Calculated properties

tetragonal BaCuTeF (P4/nmm, tetragonal) (geometry optimized with r2SCAN) was studied in DFT-HSE06, where its calculated minimum direct energy gap equals 1.94 eV. Experimentally, it has a band gap of 2.3 eV (298 K, bulk sample). Within PBE0, orthorhombic Cd4P2I3 (Pbca, orthorhombic) is found to have a calculated bandgap energy of 3.0 eV.